Computed values

Task: estimate the HSE result for LaCoN3 in C2/m.
Answer: calculated minimum direct band gap 1.81 eV and calculated band gap including spin-orbit coupling 1.36 eV

Q: What does HSE give for NbTl<sub>2</sub>CsSe<sub>4</sub> in I222?
A: The calculated minimum direct band gap is 0.73 eV, the calculated band gap including spin-orbit coupling is 0.21 eV and the calculated minimum vertical band gap in the presence of SOC is 0.63 eV.